Calculations on a neutral B vacancy (site 2 of 2) in InB4Sb5 (Cm) (30-atom cell) with HISS yield a density of states within about 0.4 eV of the Fermi energy of 0.168 states/eV per atom. Calculations on the (101) surface of LaNi4Ge2 (I4/mcm) (13.1 Å film) with r2SCAN yield a density of states within about 0.2 eV of the Fermi energy of 0.667 states/eV per atom. With r2SCAN, we obtain for the Au(Ni) defect (site 2 of 3) in Y2Ni4ZnAs3 (C222, no. 21) (1 out of 12) a ΔE_sub of 1.0 eV. Calculations on the Ga(Ni) defect in L12 Ni3Sn (Pm-3m, no. 221) (1 out of 24) with PBEsol yield a density of states within about 0.4 eV of the Fermi energy of 0.548 states/eV per atom.